DFT results

Nb₂WMoS₈ [P6̄m2], substitutional Sb on the S site (Sb(S)) (site 1 of 4), sublattice concentration 1/24
functional: DFT-LDA
density of states within about 0.4 eV of the Fermi level: 0.382 states/eV per atom

(100)-oriented In₂GaAs₃ surface [Imm2], thickness t = 4.2 Å
functional: DFT (PBEsol)
surface energy: 0.48 J/m²

Ba₂TiNbO₆ [P4/mmm], neutral Ba vacancy (V(Ba)), 30-atom cell, μi = μi(pure element)
functional: DFT (PBEsol)
formation energy: 4.08 eV

(100)-oriented Mn₂SiGe surface [P2₁], thickness t = 9.1 Å
functional: DFT (PBEsol)
mean distance to the nearest neighbour: 2.353 Å
distance between the film's outermost nuclei: 7.878 Å
shortest distance between two atoms: 2.308 Å

delafossite CuInO2 [R-3m], (11-20) surface, 6.7 Å film
functional: DFT (PBE)
ionization potential: 4.74 eV

LaRh3B2 [P6/mmm], neutral Rh vacancy, 36-atom cell
functional: r2SCAN meta-GGA
mean outward shift of the defect site's first shell of neighbours: 0.045 Å
largest shift of a host atom: 0.104 Å

TaWMoAs₂P [Cm]
functional: DFT (PBEsol)
remark: doubtful: it includes the strain energy of another functional's geometry
energy of mixing from TaWMoP3 and TaWMoAs3 in the Amm2 structure: 18.36 meV/atom

In₂AlGaSb₄ [I4̄]
functional: DFT (PBEsol)
longitudinal speed of sound in a polycrystal: 3.900 km/s
transverse speed of sound in a polycrystal: 2.166 km/s
elastic Debye temperature: 227.2 K